First-principles data

[WC] Cs2AuBiBr6 (space group P4/mmm), at 1 GPa (remark: doubtful): N(E) within ~0.2 eV of E_F = 0.143 states/eV per atom
[PBEsol] NbN (space group No. 225): N(E) within ~0.2 eV of E_F = 0.433 states/eV per atom, mean Fermi speed = 9.005 10⁵ m/s
[RPBE] CoPtSn4 (space group No. 123): N(E) within ~0.2 eV of E_F = 0.420 states/eV per atom, VRH shear modulus G = 36.82 GPa, Young's modulus (Voigt–Reuss–Hill average) = 97.54 GPa, C11 = 139.3 GPa, C12 = 72.77 GPa, C13 = 63.48 GPa
[TPSS] Co3Ni3Cd2C2 (space group No. 99): N(E) within ~0.2 eV of E_F = 0.748 states/eV per atom, spin polarisation in the vicinity of the Fermi level = 22.94 %, max. atomic spin moment m_s = 0.691 Bohr magnetons
[AM05] TaNb3AsP3 (space group No. 25), -1.5% uniaxial strain along [100] (remark: doubtful): N(E) within ~0.2 eV of E_F = 0.129 states/eV per atom
[PBE] Pb3Sb (space group No. 47): N(E) within ~0.2 eV of E_F = 0.566 states/eV per atom
[rSCAN] 1T-PtSe2 (space group P-3m1), on the lattice of PtS2: N(E) within ~0.2 eV of E_F = 0.207 states/eV per atom, mean Fermi speed = 4.195 10⁵ m/s
[rev-vdW-DF2] CoPt2NiSi4 (space group No. 6), -3% biaxial strain in the (010) plane (remark: doubtful: the average over energy may be far from the value at the Fermi level itself, and can even change the other way): N(E) within ~0.2 eV of E_F = 0.288 states/eV per atom
[r2SCAN] PtCu (space group No. 99), -4.5% uniaxial strain along [100]: N(E) within ~0.2 eV of E_F = 0.659 states/eV per atom
[optB88-vdW] La2CoFeO6 (space group No. 123): N(E) within ~0.2 eV of E_F = 0.566 states/eV per atom, spin polarisation in the vicinity of the Fermi level = -68.60 %, max. atomic spin moment m_s = 2.838 Bohr magnetons
[r2SCAN] SnWTe4 (space group No. 156): N(E) within ~0.2 eV of E_F = 0.467 states/eV per atom
[LDA] TiMoTe2Se2 (space group No. 187): N(E) within ~0.2 eV of E_F = 0.492 states/eV per atom
[PBE] Ru2CTe (space group No. 31), -1.6% biaxial strain in the (001) plane: N(E) within ~0.2 eV of E_F = 0.595 states/eV per atom, ΔE vs. the undeformed cell = 5.838 meV atom⁻¹, half-trace of the in-plane stress tensor (compression negative) = -3.580 GPa
[PBEsol] CaAgZn (space group No. 12), +0.75% biaxial strain in the (001) plane: N(E) within ~0.2 eV of E_F = 0.556 states/eV per atom, ΔE vs. the undeformed cell = 0.443 meV atom⁻¹, half-trace of the in-plane stress tensor (compression negative) = 0.685 GPa
[r2SCAN+rVV10] TiSSe, sheet, +2.4% uniaxial strain in its plane, at right angles to a shortest lattice vector: N(E) within ~0.2 eV of E_F = 0.192 states/eV per atom
[PBE] FePtPdNi (space group No. 65): N(E) within ~0.2 eV of E_F = 1.039 states/eV per atom, spin polarisation in the vicinity of the Fermi level = -52.40 %, max. atomic spin moment m_s = 3.036 Bohr magnetons
[PW91] Ti2TaMoRu4 (space group P4/mmm): N(E) within ~0.2 eV of E_F = 1.158 states/eV per atom
[LDA] Sc6NiTe2 (space group No. 189), -0.8% uniaxial strain along [11-20]: N(E) within ~0.2 eV of E_F = 1.212 states/eV per atom, ΔE vs. the undeformed cell = -0.591 meV atom⁻¹, axial stress under uniaxial loading (tensile positive) = -0.246 GPa
[r2SCAN] TiCo (space group No. 221), -4.5% biaxial strain in the (001) plane (remark: doubtful): N(E) within ~0.2 eV of E_F = 1.298 states/eV per atom, mean Fermi speed = 2.876 10⁵ m/s, ΔE vs. the undeformed cell = 161.7 meV atom⁻¹, half-trace of the in-plane stress tensor (compression negative) = -2.602 GPa
[PW91] rock-salt YSb (space group No. 225), at 3 GPa: N(E) within ~0.2 eV of E_F = 0.143 states/eV per atom
[PW91] S (space group No. 221), at 4.5 GPa: N(E) within ~0.2 eV of E_F = 0.427 states/eV per atom, mean Fermi speed = 15.26 10⁵ m/s
[revPBE] PtPdSi2 (space group No. 26): N(E) within ~0.2 eV of E_F = 0.252 states/eV per atom
[rev-vdW-DF2] Ge2Ga2Te5 (space group No. 164): N(E) within ~0.2 eV of E_F = 0.393 states/eV per atom
[PBE] Pd2Ni3 (space group No. 166): N(E) within ~0.2 eV of E_F = 1.663 states/eV per atom, spin polarisation in the vicinity of the Fermi level = -76.87 %, max. atomic spin moment m_s = 0.777 Bohr magnetons